First-principles data

## Ge dangling bond (backed by two Si and one Ge) with added OH near the interface of SiO2 on relaxed Si0.75Ge0.25(001), 0.9 angstroms inside the Si0.75Ge0.25 from interface 1
HSE06 hybrid DFT results
remark: one site in one model; shallow levels aren't counted; a lower structure may be missing
stable charge across the gap of Si0.75Ge0.25: 0.00 e